{"compound": "wurtzite ZnO(10-10) bearing 11.9 F per nm² after fluorination", "system": "Br atom (bonded to 2 Zn of the surface; accepting an H bond from O) of reacted HBr (split into Br (on Zn) and H (on O)), adsorption density 0.75 nm⁻²", "method": "r2SCAN+rVV10", "remark": "the surface is metastable, as it has a lower form; other products may be lower", "shortest bond length Br-Zn (to the surface) [Å]": 2.38, "longest bond length Br-Zn (to the surface) [Å]": 2.67, "hydrogen-bond length from H to its acceptor (accepted from O) [Å]": 2.56, "height above the adsorbate-free surface's top heavy atom [Å]": 0.0}